Computed values

| crystal | system | functional | remark | a_iso for ⁶⁹Ga [MHz] | ⁶⁹Ga principal hyperfine coupling (smallest in magnitude) [MHz] | gallium-69 principal hyperfine parameter A of intermediate magnitude [MHz] | principal ⁶⁹Ga HFCC (largest in magnitude) [MHz] |
|---|---|---|---|---|---|---|---|
| amorphous Ga2O3 | Ga atom (neighbours O at 1.84, 1.86, 1.86, 1.94 and 2.10 Å; nearest metal Ga at 2.87 Å; 4.7 Å from the defect) at an O vacancy with one H 2.9 Å away (charge 0; as H on metal; the missing O was bonded to 3 Ga; the metals nearest to the vacant site are Ga at 1.4 Å, Ga at 1.8 Å, Ga at 2.6 Å, Ga at 3.4 Å and Ga at 3.5 Å) | LAK on r²SCAN geometries | not checked against measurements; a learned potential made the glass; the isotropic part lacks core polarization; this form is never the stable one in HSE06 | 58.8 | 55.9 | 56.0 | 64.5 |
| amorphous ternary oxide containing gallium and zinc in a mole ratio of 1 to 2 | Ga atom (neighbours O at 1.82, 1.84 and 1.88 Å; nearest metal Zn at 3.02 Å; 1.88 Å from the defect) with the most spin in its sphere at an O vacancy holding one H (charge 0; as H on metal; the missing O was bonded to 1 Ga and 2 Zn; nearest metals Zn at 1.7 Å, Ga at 1.9 Å, Zn at 2.3 Å, Zn at 3.2 Å and Zn at 3.4 Å) | LAK on r²SCAN geometries | not checked against measurements; a learned potential made the glass; it may ionize in a larger cell; the isotropic part lacks core polarization; this form is never the stable one in HSE06 | 2094 | 2019 | 2020 | 2244 |